Within SevenNet-0 (machine-learned potential), H₂MnFeO₄ [Pmc2₁] (P = 6 GPa) is found to have a volume per atom of 8.4 Å^3/atom.
Within DFT-LDA, ordered CdSe₀.₅Te₀.₅ [R-3m] is found to have a volume per atom of 23.6 Å^3/atom.